DFT results

Calculations on AgCuZnSnTe4 [I-4, #82] with Boltzmann equation in r2SCAN+rVV10 yield a wave-like tunneling fraction of the lattice thermal conductivity at room temperature from the Boltzmann transport equation with r2SCAN of 2.42 % and a mean relative phonon linewidth at room temperature (dispersion-corrected r2SCAN) of 2.0 %.